## ZnCl₂_ads on ruthenium (0001)
optB88-vdW//rev-vdW-DF2 results
remark: the same calculation in rev-vdW-DF2 missed its lab check; some starts fell apart, so it may be short-lived
chemisorption or physisorption energy (negative if bound): -1.96 eV
formation energy referenced to solid Zn and gas-phase HCl and H₂: -2.84 eV

## C₂H₅(a) → CH₃(a) + CH₂(a) on the rhodium (211) surface
harmonic transition-state theory on RPBE//rev-vdW-DF2 results
lg(k_fwd/s⁻¹) at 200 °C: 2.6
lg(k_fwd/s⁻¹) at 300 °C: 4.4
lg(k_fwd/s⁻¹) at 400 °C: 5.7
log10(k_rev/s⁻¹) at 300 °C, per site at unit coverages: 3.5

## bare TiN(100) versus amorphous SiO2 with 4.1 OH per nm², initial uptake of RuO4 after the inhibitor trimethoxy(propyl)silane (100 Pa; a full layer wherever it stays), precursor at 10 Pa
transition-state theory on optB88-vdW//r2SCAN+rVV10 (no better than guessing on published processes) results
remark: r2SCAN+rVV10 missed its lab check on sticking probabilities; first steps on ideal surfaces, not a film's selectivity; one patch of a glass that a learned potential made; the limits are for a further step that takes 1 s or no time; the slab has a lower form; this approach missed its lab check on selectivity; uptake on TiN(100) may be too high
lower bound on log10 of the TiN(100):SiO₂ uptake-rate ratio at 150 °C: 10.1
lower bound on log10 of the TiN(100):SiO₂ uptake-rate ratio at 250 °C: 6.8
lower bound on log10 of the TiN(100):SiO₂ uptake-rate ratio at 350 °C: 6.1
upper limit of log10 of the uptake rate on TiN(100) over that on SiO₂ at 150 °C: 22.2
upper limit of log10 of the uptake rate on TiN(100) over that on SiO₂ at 250 °C: 7.8
upper limit of log10 of the uptake rate on TiN(100) over that on SiO₂ at 350 °C: 9.1

## SiMeCl3 adsorbed on fluorinated monoclinic HfO2(-111), with 18.3 F per nm², molecular adsorption, coverage 0.76 nm⁻²
r2SCAN+rVV10 results
remark: the surface is metastable, as it has a lower form
surface preparation energy (distortion to the adsorption geometry): 0.04 eV
deformation energy of the adsorbate: 0.01 eV
ΔE_int of the deformed adsorbate and slab: -0.58 eV
nonlocal vdW term of the adsorption energy: -0.35 eV

## reaction C6H6* → CHCHCHCHCHCH* on Al-terminated γ-TiAl(110)
rev-vdW-DF2 results
remark: not checked against measurements
ΔE_rxn (species adsorbed separately): 0.41 eV

## α-cristobalite SiO2(101) with 4.9 single silanols per nm², band of the bend of OH bonded to Si (mixed with the motion of the slab's own bonds; Si-O stretch of OH bonded to Si; the higher in wavenumber of 2 such; 3 modes per cell) at the reacting site before the step O-H* + HfBr4 → O-HfBr3* + HBr, 1.6 nm² cell
r2SCAN+rVV10 results
remark: such values missed their lab check in r2SCAN+rVV10
harmonic vibrational frequency of the band's lowest mode: 957 1/cm
highest harmonic normal-mode frequency within the band: 982 1/cm

## amorphous InGaZnO4 (cooled at 3 K/ps), Ga atom (bonded to 4 O; 2.49 Å from the defect) at interstitial H (charge -1; as a hydroxyl; nearest metals Ga at 2.5 Å, Zn at 2.5 Å, In at 2.6 Å, In at 2.6 Å and Zn at 3.3 Å)
LAK on r2SCAN geometries results
remark: such values missed their lab check; a learned potential made the glass; it may ionize in a larger cell; metals trap two of the electrons, and in HSE06 such forms are almost never as stable as charge +1
⁷¹Ga quadrupole coupling constant (C_Q): -7.0 MHz

## Zn2SnO4 (space group P4122), H on O's site, on the 8d site with 3 Zn + 1 Sn neighbours at a mean 2.04 Å
r2SCAN with HSE06 band edges + a hydrogenic model with r2SCAN's band mass results
remark: the host's gap may be too narrow; this method missed its lab check
(+/0) charge transition level above the VBM: 3.24 eV
(+/0) charge transition level below the CBM: 0.03 eV

## GeH₂I + H⁻ channel of DEA to gaseous GeH₃I
CCSD(T)//ωB97X-D3(BJ) results
remark: not checked against measurements
thermochemical onset at 0 K: 2.75 eV

## gaseous Nb(OEt)5, name: pentaethoxoniobium
ωB97M-V//ωB97X-D3(BJ) results
remark: not checked against measurements
vertical ionization energy: 9.47 eV
ionization energy (adiabatic): 7.97 eV
EA_ad: 0.73 eV
anion VDE: 1.41 eV

## clean Ni(111) surface with adsorbed methanol, molecular adsorption, coverage 1.20 nm⁻²
vdW-DF2 results
min. d(O–Ni), adsorbate O to surface Ni: 2.21 Å

## monoclinic As₂Te₃, F on the Te site, Wyckoff letter i, multiplicity 4, bonded to 3 As, mean bond length 2.82 Å
DD-RSH-CAM results
remark: this method missed its lab check
highest stable defect charge state: 1 e
lower end of the stable charge-state range: -1 e

## bixbyite In2O3 (space group Ia-3), interstitial Cu, charge +1, no free-carrier scattering
HSE06 (partly with r2SCAN force constants) + T-matrix and Boltzmann transport results
remark: the same calculation in r2SCAN missed its lab check on dopants that give free carriers; the defect's scattering is probably a little low
defect concentration giving ΔκL/κL,0 = −10% at 300 K: 9.3e+18 cm^-3
defect concentration giving ΔκL/κL,0 = −50% at 300 K: 2.2e+20 cm^-3

## α-Al2O3 (space group R-3c), interstitial H next to interstitial O, charge +1, atom: O with 1 O at 1.46 Å and 2 Al at 1.86 to 1.99 Å, part of the defect
PBEsol ΔSCF on r2SCAN geometries results
remark: such values missed their lab check
O 1s XPS chemical shift relative to the defect-free host: 2.51 eV

## a-InGaZnO (In:Ga:Zn = 3:1:2), O atom (bonded to 3 In and 1 Zn; 3.50 Å from the defect) at interstitial H (charge -1; as H on metal; nearest metals Zn at 1.7 Å, In at 2.0 Å, Ga at 2.9 Å, Zn at 2.9 Å and Zn at 3.2 Å)
HSE06 on r2SCAN geometries results
remark: such values missed their lab check; a learned potential made the glass; usually not the lowest form at this charge; the sign means little, as η is near 1
¹⁷O quadrupolar coupling constant C_Q: 1.85 MHz

## orthorhombic ZrSi₂ (space group Cmcm), P on the Si site, Si (4c), 1NN: Si, 2.39 Å
RPBE results
remark: not checked against measurements
formation energy above that of the most favorable P site, at the Zr-rich extreme where the formation energy of a native defect falls to zero: 0.00 eV
formation energy above that of the most favorable P site, at the Si-rich extreme where the formation energy of a native defect falls to zero: 0.01 eV
E_f − E_f,min for P sites at mid-range chemical potentials: 0.00 eV